Task: estimate the LAK on r2SCAN geometries result for a Zn atom (bonded to 4 O at 1.93 to 2.01 Å) in amorphous InGaZnO<sub>4</sub> (a-InGaZnO<sub>4</sub>) (melt-quench model no. 5, without defects) (remark: such values missed their lab check; a learned potential made the glass).
Answer: zinc-67 quadrupolar coupling C_Q -8.4 MHz